## a-Si3N4 with 4.3 NH2/nm² and 4.3 NH/nm², reaction Mo(CO)6 → MoC6O6(NH2)* (in which the surface's Si-N bond parts, with what it took from the surface in brackets) at a full inhibitor layer of 2,2,6,6-tetramethyl-3,5-heptanedione (enol) (bound by Hthd + NH2* → C11H19O2* + NH3; 1.7 per nm²), 10 Pa gas pressure, 1.16 nm² cell
transition-state theory on optB88-vdW//r2SCAN+rVV10 results
remark: not checked against measurements; from a constrained structure, not a true saddle; its edge-sharing tetrahedra may be unusually reactive; one patch of a glass that a learned potential made; the final products' energy is unknown; the slab has a lower form; with estimated vibrations
log₁₀ of the net reaction rate per surface site (s⁻¹) at 150 °C, side reactions ignored: -50.3
log₁₀ of the net reaction rate per surface site (s⁻¹) at 250 °C, side reactions ignored: -40.8
log₁₀ of the net reaction rate per surface site (s⁻¹) at 350 °C, side reactions ignored: -34.3

## bare Ru(0001), reaction HfCp(OMe)3 → Hf(C5H5)(OMe)2* + OMe* (HfCp(OMe)3 = (cyclopentadienyl)trimethoxohafnium) at a full inhibitor layer of bis(dimethylamino)dimethylsilane (bound by SiMe2(NMe2)2 → SiC6H17N2* + ½ H2; 1.9 per nm²), 1.57 nm² cell, gas at 10 Pa
transition-state theory on rev-vdW-DF2//r2SCAN+rVV10 results
remark: not checked against measurements; the inhibitors move aside, over an unknown barrier; the product can fall back, so it assumes a further step that takes 1 s; with estimated vibrations
log₁₀ of the net reaction rate per surface site (s⁻¹) at 150 °C, side reactions ignored: -33.0
log₁₀ of the net reaction rate per surface site (s⁻¹) at 250 °C, side reactions ignored: -30.4
log₁₀ of the net reaction rate per surface site (s⁻¹) at 350 °C, side reactions ignored: -28.7

## amorphous HfO2 with 6.7 OH/nm², reaction BuNH2 → C4H10N* + H* (by N-H scission; BuNH2 = butylamine), 10 Pa gas pressure, 1.19 nm² cell
transition-state theory on optB88-vdW//r2SCAN+rVV10 results
remark: r2SCAN+rVV10 missed its lab check on sticking probabilities; a lower path may exist; one patch of a glass that a learned potential made; the product can fall back, so it assumes a further step that takes 1 s; with estimated vibrations
log₁₀ of the net reaction rate per surface site (s⁻¹) at 150 °C, side reactions ignored: -12.1
log₁₀ of the net reaction rate per surface site (s⁻¹) at 250 °C, side reactions ignored: -10.4
log₁₀ of the net reaction rate per surface site (s⁻¹) at 350 °C, side reactions ignored: -10.9
log₁₀ of the net reaction rate per surface site (s⁻¹) at 450 °C, side reactions ignored: -11.4

## amorphous Ta2O5 with 4.7 OH per nm², reaction HfCp(OMe)3 → Hf(C5H5)(OMe)2* + OMe* (HfCp(OMe)3 = (cyclopentadienyl)trimethoxohafnium), 1.27 nm² cell, gas at 10 Pa
transition-state theory on rev-vdW-DF2//r2SCAN+rVV10 results
remark: this method missed its lab check on sticking probabilities; crowded by its periodic images; includes a rearrangement of the surface; one patch of a glass that a learned potential made; the product can fall back, so it assumes a further step that takes 1 s; the saddle may be that of another motion; the slab has a lower form; with estimated vibrations
log₁₀ of the net reaction rate per surface site (s⁻¹) at 150 °C, side reactions ignored: 2.1
log₁₀ of the net reaction rate per surface site (s⁻¹) at 250 °C, side reactions ignored: -1.9
log₁₀ of the net reaction rate per surface site (s⁻¹) at 350 °C, side reactions ignored: -4.7
log₁₀ of the net reaction rate per surface site (s⁻¹) at 450 °C, side reactions ignored: -6.8